Calculated properties

bismuth orthophosphate (I4_1/amd, #141)
functional: r2SCAN shifted to the HSE06 gap + spin-orbit coupling
photon energy at which the direct absorption coefficient reaches 1 μm⁻¹: 4.91 eV
calculated absorption edge offset above Eg: 0.01 eV
photon energy at which the direct absorption coefficient reaches 10 μm⁻¹: 5.01 eV
direct absorption coefficient at 589 nm: 0.00 per μm
photovoltaic efficiency limit of a 0.5 μm film from direct optical transitions: 0.0 %

NaEu2Se3 (Immm)
functional: r2SCAN+rVV10
minimum Eu–Se interatomic distance: 2.96 Å
minimum Na–Se interatomic distance: 2.98 Å

magnesium rhodium antimonide Mg2Rh3Sb (P-3m1, #164)
functional: DFT-r2SCAN
N_4d(EF) of Rh in states/(eV·Rh atom): 0.47
N_5s(EF) of Sb in states/(eV·Sb atom): 0.027
N_5p(EF) of Sb in states/(eV·Sb atom): 0.36

LaAu4In5 (C2/m)
functional: DFT-r2SCAN
minimum Au–In interatomic distance: 2.69 Å
minimum La–Au interatomic distance: 3.16 Å

Ca4Pt2Au intermetallic (R-3m, #166)
functional: DFT-r2SCAN
C_abs/V of a small sphere in water (400–700 nm): 26 μm²/μm³
C_abs/V of a small sphere in water (700–1350 nm): 7.4 μm²/μm³

scandium cobalt arsenide ScCo3As2 (C2/m, #12)
functional: DFT-r2SCAN
number of 4p electrons per arsenic atom in filled states: 3.8
occupied As 4p band center relative to the Fermi level: -4.95 eV

NaLiCeCl6 (P-31c)
functional: r2SCAN+rVV10
enthalpy of formation: -2.22 eV per atom

calcium cobalt niobium oxide Ca2CoNb2O8 (C2/c, #15)
functional: r2SCAN+U shifted to the HSE06 gap
n∞: 2.10
ε∞: 4.43
refractive index at 589 nm: 2.16
long-wavelength Δn: 0.059
refractive-index anisotropy at 589 nm: 0.064
V-number: 27